Simulation summary

Calculations on CH$_{3}$ overlayer on CoSi$_{2}$(110) with both Co and Si exposed (slab area 1.21 × 10⁻¹⁴ cm² per cell) with r²SCAN+rVV10//rev-vdW-DF2 (remark: not checked against measurements; a forced packing, past saturation) yield a ΔE$_{ads}$ per adsorbate (mean, 13.2 nm^-2, negative = exothermic) of -1.31 eV.
Calculations on NO overlayer on NiSi(111) with both Ni and Si exposed (slab area 1.16 × 10⁻¹⁴ cm² per cell) with RPBE//rev-vdW-DF2 (remark: not checked against measurements; the surface itself rearranges; lies above a mixture of thinner and denser layers in rev-vdW-DF2) yield a ΔE$_{ads}$ per adsorbate (mean, 6.0 nm^-2, negative = exothermic) of -1.53 eV.
With rev-vdW-DF2, we obtain for CO adsorbed on Ir(111) (slab area 1.03 × 10⁻¹⁴ cm² per cell) (remark: at best metastable in rev-vdW-DF2; a forced packing, past saturation) a ΔE$_{ads}$ per adsorbate (mean, 18.4 nm^-2, negative = exothermic) of -0.59 eV.
With optB88-vdW//rev-vdW-DF2, we obtain for the CO-covered N-terminated ε-TaN(10$\bar{1}$1) surface (slab area 1.12 × 10⁻¹⁴ cm² per cell) (remark: not checked against measurements; the surface itself rearranges; at best metastable in rev-vdW-DF2; a forced packing, past saturation) a ΔE$_{ads}$ per adsorbate (mean, 15.2 nm^-2, negative = exothermic) of -0.50 eV.
Calculations on a PhEt overlayer on Ru(0001) (1.59 nm² cell, PhEt: ethylbenzene) with rev-vdW-DF2 (remark: not checked against measurements) yield a ΔE$_{ads}$ per adsorbate (mean, 0.6 nm^-2, negative = exothermic) of -2.64 eV, a ΔE$_{ads}$ per adsorbate (mean, 1.3 nm^-2, negative = exothermic) of -2.50 eV, a ΔE$_{ads}$ per adsorbate (mean, 1.9 nm^-2, negative = exothermic) of -2.37 eV and a ΔE$_{ads}$ per adsorbate (mean, 2.5 nm^-2, negative = exothermic) of -2.10 eV.
Calculations on CO adlayer on the Al-terminated Al$_{3}$Ta (110) facet (slab area 1.4 × 10⁻¹⁴ cm² per cell) with optB88-vdW//rev-vdW-DF2 (remark: not checked against measurements) yield a ΔE$_{ads}$ per adsorbate (mean, 12.9 nm^-2, negative = exothermic) of -0.67 eV.
With r²SCAN+rVV10//rev-vdW-DF2, we obtain for a layer of adsorbed NO on silicon-terminated TiSi$_{2}$ (111) with the C54 structure (Strukturbericht) (slab area 1.36 × 10⁻¹⁴ cm² per cell) (remark: not checked against measurements; at best metastable in rev-vdW-DF2; lies above a mixture of thinner and denser layers in rev-vdW-DF2; may be too high, as it was run without spin) a ΔE$_{ads}$ per adsorbate (mean, 5.9 nm^-2, negative = exothermic) of -2.27 eV.
Calculations on NH$_{3}$ adsorbed on Rh(211) (slab area 1.07 × 10⁻¹⁴ cm² per cell) with r²SCAN+rVV10//rev-vdW-DF2 (remark: at best metastable in rev-vdW-DF2; the slab's lower magnetic state isn't used) yield a ΔE$_{ads}$ per adsorbate (mean, 8.4 nm^-2, negative = exothermic) of -0.74 eV and a ΔE$_{ads}$ per adsorbate (mean, 9.4 nm^-2, negative = exothermic) of -0.65 eV.
Calculations on an adlayer of AlCl on Ni(111) (0.85 nm² cell) with optB88-vdW//rev-vdW-DF2 (remark: not checked against measurements; lies above a mixture of thinner and denser layers in rev-vdW-DF2) yield a ΔE$_{ads}$ per adsorbate (mean, 2.4 nm^-2, negative = exothermic) of -2.93 eV.
With rev-vdW-DF2, we obtain for NH$_{3}$ adlayer on the Al-terminated RuAl (100) facet (slab area 1.07 × 10⁻¹⁴ cm² per cell) (remark: not checked against measurements) a ΔE$_{ads}$ per adsorbate (mean, 0.9 nm^-2, negative = exothermic) of -0.91 eV and a ΔE$_{ads}$ per adsorbate (mean, 3.7 nm^-2, negative = exothermic) of -0.82 eV.
With r²SCAN+rVV10//rev-vdW-DF2, we obtain for the PF$_{3}$* adlayer on β-Mo$_{2}$N(001) (Mo/N termination) (slab area 1.08 × 10⁻¹⁴ cm² per cell) (remark: not checked against measurements) a ΔE$_{ads}$ per adsorbate (mean, 5.6 nm^-2, negative = exothermic) of -1.69 eV.
Calculations on NO on Al-terminated theta-CuAl$_{2}$(001) (slab area 1.46 × 10⁻¹⁴ cm² per cell) with optB88-vdW//rev-vdW-DF2 (remark: not checked against measurements; lies above a mixture of thinner and denser layers in rev-vdW-DF2) yield a ΔE$_{ads}$ per adsorbate (mean, 2.7 nm^-2, negative = exothermic) of -3.47 eV.
With rev-vdW-DF2, we obtain for an adlayer of dmbd on Ru/Si-terminated CsCl-type RuSi(110) (1.7 nm² cell, dmbd: 2,3-dimethylbutadiene) (remark: not checked against measurements) a ΔE$_{ads}$ per adsorbate (mean, 0.6 nm^-2, negative = exothermic) of -1.52 eV, a ΔE$_{ads}$ per adsorbate (mean, 1.2 nm^-2, negative = exothermic) of -1.45 eV, a ΔE$_{ads}$ per adsorbate (mean, 1.8 nm^-2, negative = exothermic) of -1.28 eV and a ΔE$_{ads}$ per adsorbate (mean, 2.4 nm^-2, negative = exothermic) of -1.11 eV.
With rev-vdW-DF2, we obtain for Zn adatom layer on the (110) face of tungsten (slab area 1.14 × 10⁻¹⁴ cm² per cell) (remark: not checked against measurements; lies above a mixture of thinner and denser layers in rev-vdW-DF2) a ΔE$_{ads}$ per adsorbate (mean, 2.6 nm^-2, negative = exothermic) of -1.59 eV, a ΔE$_{ads}$ per adsorbate (mean, 5.3 nm^-2, negative = exothermic) of -1.69 eV, a ΔE$_{ads}$ per adsorbate (mean, 7.9 nm^-2, negative = exothermic) of -1.74 eV, a ΔE$_{ads}$ per adsorbate (mean, 10.5 nm^-2, negative = exothermic) of -1.80 eV and a ΔE$_{ads}$ per adsorbate (mean, 16.7 nm^-2, negative = exothermic) of -1.67 eV.
With r²SCAN+rVV10//rev-vdW-DF2, we obtain for CO adsorbed on Mo(110) (slab area 1.12 × 10⁻¹⁴ cm² per cell) (remark: a forced packing, past saturation) a ΔE$_{ads}$ per adsorbate (mean, 17.8 nm^-2, negative = exothermic) of -1.12 eV.
With RPBE//rev-vdW-DF2, we obtain for an adlayer of tmeda on Si-terminated NiSi2(111) (1.54 nm² cell, tmeda: tetramethylethylenediamine) (remark: not checked against measurements; lies above a mixture of thinner and denser layers in rev-vdW-DF2) a ΔE$_{ads}$ per adsorbate (mean, 2.0 nm^-2, negative = exothermic) of 0.24 eV.
Calculations on an adlayer of C6H6 on Si-terminated tetragonal WSi2(112) (1.24 nm² cell) with RPBE//rev-vdW-DF2 (remark: not checked against measurements) yield a ΔE$_{ads}$ per adsorbate (mean, 0.8 nm^-2, negative = exothermic) of 0.12 eV and a ΔE$_{ads}$ per adsorbate (mean, 1.6 nm^-2, negative = exothermic) of 0.28 eV.
Calculations on an adlayer of cod on Si-terminated PtSi(011) (axes b < a < c) (1.58 nm² cell, cod: 1,5-cyclooctadiene) with r²SCAN+rVV10//rev-vdW-DF2 (remark: not checked against measurements; lies above a mixture of thinner and denser layers in rev-vdW-DF2; may be too high, as it was run without spin) yield a ΔE$_{ads}$ per adsorbate (mean, 1.3 nm^-2, negative = exothermic) of -2.29 eV.
With rev-vdW-DF2, we obtain for NH$_{3}$ overlayer on Al$_{3}$Sc(111) with both Al and Sc exposed (slab area 1.16 × 10⁻¹⁴ cm² per cell) (remark: not checked against measurements) a ΔE$_{ads}$ per adsorbate (mean, 0.9 nm^-2, negative = exothermic) of -1.03 eV, a ΔE$_{ads}$ per adsorbate (mean, 3.4 nm^-2, negative = exothermic) of -0.90 eV, a ΔE$_{ads}$ per adsorbate (mean, 4.3 nm^-2, negative = exothermic) of -0.74 eV and a ΔE$_{ads}$ per adsorbate (mean, 5.2 nm^-2, negative = exothermic) of -0.62 eV.
Calculations on an adlayer of CO on Sc/Si-terminated ScSi(010) (axes c < a < b) (1.16 nm² cell) with rev-vdW-DF2 (remark: not checked against measurements) yield a ΔE$_{ads}$ per adsorbate (mean, 0.9 nm^-2, negative = exothermic) of -1.67 eV, a ΔE$_{ads}$ per adsorbate (mean, 3.4 nm^-2, negative = exothermic) of -1.69 eV, a ΔE$_{ads}$ per adsorbate (mean, 4.3 nm^-2, negative = exothermic) of -1.53 eV, a ΔE$_{ads}$ per adsorbate (mean, 5.2 nm^-2, negative = exothermic) of -1.43 eV, a ΔE$_{ads}$ per adsorbate (mean, 6.9 nm^-2, negative = exothermic) of -1.30 eV and a ΔE$_{ads}$ per adsorbate (mean, 8.6 nm^-2, negative = exothermic) of -1.18 eV.
Calculations on an adlayer of cod on Al/Ir-terminated IrAl(110) (1.02 nm² cell, cod: 1,5-cyclooctadiene) with RPBE//rev-vdW-DF2 (remark: not checked against measurements; a forced packing, past saturation) yield a ΔE$_{ads}$ per adsorbate (mean, 3.9 nm^-2, negative = exothermic) of 1.37 eV.
With r²SCAN+rVV10//rev-vdW-DF2, we obtain for CO overlayer on CoSi(100) with both Co and Si exposed (slab area 1.17 × 10⁻¹⁴ cm² per cell) (remark: not checked against measurements; at best metastable in rev-vdW-DF2; a forced packing, past saturation; the slab's lower magnetic state isn't used) a ΔE$_{ads}$ per adsorbate (mean, 14.5 nm^-2, negative = exothermic) of -0.89 eV.
With RPBE//rev-vdW-DF2, we obtain for C$_{2}$H$_{4}$ overlayer on RhAl(110) with both Al and Rh exposed (slab area 1.01 × 10⁻¹⁴ cm² per cell) (remark: not checked against measurements) a ΔE$_{ads}$ per adsorbate (mean, 1.0 nm^-2, negative = exothermic) of -0.45 eV, a ΔE$_{ads}$ per adsorbate (mean, 2.0 nm^-2, negative = exothermic) of -0.46 eV, a ΔE$_{ads}$ per adsorbate (mean, 3.0 nm^-2, negative = exothermic) of -0.36 eV, a ΔE$_{ads}$ per adsorbate (mean, 4.0 nm^-2, negative = exothermic) of -0.30 eV, a ΔE$_{ads}$ per adsorbate (mean, 4.9 nm^-2, negative = exothermic) of -0.06 eV and a ΔE$_{ads}$ per adsorbate (mean, 5.9 nm^-2, negative = exothermic) of 0.02 eV.
With r²SCAN+rVV10//rev-vdW-DF2, we obtain for an adlayer of NO on Cu(111) (0.9 nm² cell) a ΔE$_{ads}$ per adsorbate (mean, 14.4 nm^-2, negative = exothermic) of -1.16 eV and a ΔE$_{ads}$ per adsorbate (mean, 17.7 nm^-2, negative = exothermic) of -0.94 eV.